When Y₂Zr₂N₃(011̄8) surface in R3̄m is calculated with DFT (r2SCAN), the work function φ is 2.58 eV.
We ran DFT (r2SCAN) on Zr₄AlN₂(023) surface in Cmcm and found that its work function φ is 3.40 eV.
We ran DFT (r2SCAN) on the (301) surface of HfTcB2 in Pnma and found that its work function φ is 4.17 eV.
We ran DFT (r2SCAN) on Fe₅Ga₂Si(112) surface in P4/mmm and found that its work function φ is 4.63 eV.
When the (110) surface of Tm2Mo3Si4 in P21/c is calculated with DFT (r2SCAN), the work function φ is 3.04 eV.
When the (310) surface of CsPtHg3 in Pm-3m is calculated with DFT (r2SCAN), the work function φ is 3.16 eV.
We ran r2SCAN+rVV10 on Y₂NiZn(101̄) surface in P2₁/m (without spin polarization) and found that its work function φ is 3.24 eV.
When the (310) surface of LiSn4Se5 in I4/m is calculated with r2SCAN+rVV10, the work function φ is 4.57 eV.
When the (111) surface of KSrN4 in C2/m is calculated with r2SCAN+rVV10, the work function φ is 1.53 eV.
We ran DFT (r2SCAN) on Dy₂Fe₁₅Co₂C(001) surface in C2/m and found that its work function φ is 3.77 eV.
When ScTiRu₂(211) surface in Fm3̄m is calculated with DFT (r2SCAN), the work function φ is 3.73 eV.
We ran r2SCAN+rVV10 on HgPd₂Te₃(0001) surface in P3̄m1 and found that its work function φ is 4.98 eV.
We ran DFT (r2SCAN) on Co₂Ge(013) surface in Pnma and found that its work function φ is 4.67 eV.
When Al₂Ti₅N₃(011̄8) surface in R3̄m is calculated with DFT (r2SCAN), the work function φ is 3.47 eV.
We ran r2SCAN+rVV10 on Na₁₃Cd₂(001) surface in P1̄ and found that its work function φ is 2.77 eV.
When BaZn₃Al₂(112̄0) surface in P6/mmm is calculated with r2SCAN+rVV10, the work function φ is 3.40 eV.
When CaAg₂Ga(211) surface in Pnma is calculated with DFT (r2SCAN), the work function φ is 3.72 eV.
When filled Re3B-type V₃PN(130) surface is calculated with DFT (r2SCAN), the work function φ is 4.08 eV.
When the (01-11) surface of Nb4W2Mo3 in P-3m1 is calculated with DFT (r2SCAN), the work function φ is 3.82 eV.
When Ti₆IrGa(211) surface in Pm3̄ is calculated with DFT (LDA), the work function φ is 4.07 eV.
When Pd₈Ge₂Si(401) surface in C2/m is calculated with DFT (r2SCAN), the work function φ is 4.59 eV.
We ran DFT (r2SCAN) on Hf₅Si₄(102) surface in P4₁2₁2 and found that its work function φ is 3.98 eV.
When ScCoGa₅(102) surface in P4/mmm (without spin polarization) is calculated with DFT (r2SCAN), the work function φ is 4.36 eV.
When LaCoNi₄(131) surface in Cmmm is calculated with DFT (r2SCAN), the work function φ is 3.66 eV.